First-principles data

* A15 Ta3Sn: PBEsol with the coupling to phonons, with spin-orbit coupling electronic specific heat coefficient γ including spin-orbit coupling 54.47 mJ/(mol K²)
* Zr6ZnBi2 [P-62m, No. 189]: PBEsol with the coupling to phonons, with spin-orbit coupling electronic specific heat coefficient γ including spin-orbit coupling 12.04 mJ/(mol K²)
* ZrNbPt6 [P4/mmm, No. 123]: PBEsol with the coupling to phonons, with spin-orbit coupling electronic specific heat coefficient γ including spin-orbit coupling 18.36 mJ/(mol K²)